DFT results

Within PBEsol, molybdenum diarsenide (MoAs2) (No. 187) (on the lattice of CrAs2) is found to have a near-Fermi-level density of states (DOS, window half-width ≈ 0.2 eV) of 0.117 states/eV per atom.